Computed values

r²SCAN predicts that ruthenium aluminum phosphide (Ru₂AlP) in Cmcm has a Ru 4d orbital occupancy per atom of 7.4, a band center ε_4d − EF of occupied Ru states of -3.34 eV, an Al 3p orbital occupancy per atom of 2.0, a band center ε_3p − EF of occupied Al states of -4.73 eV, a P 3p orbital occupancy per atom of 3.2 and a band center ε_3p − EF of occupied P states of -6.02 eV.
r²SCAN predicts that MgAgGa6 in Cmmm has a hyperbolic bandwidth of 0.00 eV and an average interband ε₂ between 800 and 2500 nm of 95.
r²SCAN predicts that CaMgF4 in C2/c has an effective mass mn* for electrons 3° away from the c axis of 0.56 m_0 and an electron mass transverse to that direction of 0.59 m_0.
r²SCAN predicts that strontium rhodium fluoride (SrRhF₆) in Fm3̄m has a largest sphere-integrated spin magnetic moment of 0.59 μ_B.
r²SCAN predicts that niobium chromium silicide (Nb₂CrSi₆) in C222 has an average volume per atom of 13.8 Å³/atom.
r²SCAN predicts that iron diboride (FeB₂) in P6₃/mmc has an ε2 at 0.5 eV excluding the intraband (Drude) term of 68, an ε2 at 0.75 eV excluding the intraband (Drude) term of 17, an ε2 at 1 eV excluding the intraband (Drude) term of 22, an ε2 at 1.25 eV excluding the intraband (Drude) term of 24, an ε2 at 1.5 eV excluding the intraband (Drude) term of 19 and an ε2 at 2 eV excluding the intraband (Drude) term of 19.
r²SCAN gives ordered Ni₃Sn₀.₇₅Ge₀.₂₅ in P4/mmm an average volume per atom of 12.2 Å³/atom.
r²SCAN predicts that LaCu2Au in Cmcm has a Vzz(La) of 5.34 ×10²¹ V/m², an asymmetry parameter of the electric field gradient at La of 0.23, a magnitude of the La quadrupole coupling constant of 26.6 MHz, a highest La NQR frequency of 5.67 MHz, a Vzz(Cu) of -2.09 ×10²¹ V/m² and an asymmetry parameter of the electric field gradient at Cu of 0.24.
r²SCAN predicts that Sr3Ga2O6 in I4/mmm has an elastic tensor component C11 of 188 GPa, an elastic tensor component C12 of 140 GPa, an elastic tensor component C13 of 64.7 GPa, an elastic tensor component C33 of 222 GPa, an elastic tensor component C44 of 62.6 GPa and an elastic tensor component C66 of 115 GPa.
r²SCAN gives calcium tantalum oxide (Ca₃TaO₆) in R3̄ (remark: metallic, and in good metals electrons carry most of the heat) a Pugh's ratio B/G of 2.80, a longitudinal sound velocity of 5.94 km s⁻¹, a transverse sound velocity of 2.92 km s⁻¹, a mean sound velocity vm of 3.28 km s⁻¹, a TD of 402 K and a minimum lattice thermal conductivity of 1.1 W/m-K.
r²SCAN predicts that rubidium silver indium fluoride (RbAgInF₆) in C2 has a calculated minimum vertical gap between the valence and conduction bands of 1.10 eV.
r²SCAN gives rubidium mercury beryllium fluoride (RbHgBeF₆) in C2 an average Bader charge of Rb of 0.94 e, an average Bader charge of Hg of 1.60 e, an average Bader charge of Be of 1.78 e and an average Bader charge of F of -0.72 e.